KAuTe₄ (P2/c, no. 13)
functional: HSE06
theoretical direct gap E_g^dir: 1.12 eV

EuTl₃ (P6₃/mmc, no. 194)
functional: r²SCAN
ΔE_f: -0.2 eV per atom

LaPI (P2₁/c, no. 14)
functional: r²SCAN+rVV10
density ρ: 5.41 g cm⁻³
decomposition energy ΔE_d (compound minus competing phases): 43 meV per atom
cohesion energy: 4.65 eV per atom

ZnMo₂Re₂S₈ (Imm2, no. 44)
functional: r²SCAN
theoretical energy band gap: 1.3 eV

Cs₂NiO₃ (Cmc2₁, no. 36)
functional: r²SCAN+rVV10
volume: 22 Å3/atom

K₂TaWO₆ (I4/mmm, no. 139)
functional: r²SCAN
bulk modulus K: 217 GPa

NaH₆TeO₆F (R3, no. 146)
functional: r²SCAN+rVV10
magnetization M: 0.0 μ_B/atom

Li2CuP (P63/mmc)
functional: HSE06
theoretical energy band gap: 0.0 eV

CaTl₃ (Pm3̄m, no. 221)
functional: r²SCAN
density ρ: 9.66 g cm⁻³
decomposition energy ΔE_d (compound minus competing phases): -7 meV per atom
cohesion energy: 2.37 eV per atom
DOS at E_F: 0.48 per eV per atom

LaNbF₈ (Cccm, no. 66)
functional: r²SCAN
ΔE_f: -3.8 eV per atom

Pd3I2O12 (C2)
functional: r²SCAN+rVV10
volume: 12 Å3/atom

V₃Cr₂Al₂C₃ (R3̄m, no. 166), spin-restricted
functional: r²SCAN
bulk modulus K: 209 GPa